According to PBEsol on HSE06 geometries, the Be_Ga–Be_Ga pair in beta-gallia (charge -1, spin 1/2, on the Ga site with 4 O at a mean 1.84 Å and the Ga site with 4 O at a mean 1.84 Å, about Cs symmetry, nucleus: Be with 4 O at 1.64 to 1.81 Å, part of the defect, 1.81 Å from the atom with the most spin, mean of 2 alike) has an isotropic hyperfine coupling constant for ⁹Be of 2.60 MHz, a ⁹Be anisotropic hyperfine parameter b (A∥ = a + 2b) of -0.92 MHz, a beryllium-9 nuclear quadrupole coupling constant (NQCC) of 0.65 MHz and a site spin magnetisation (Voronoi-cell integration) of -0.007 electrons.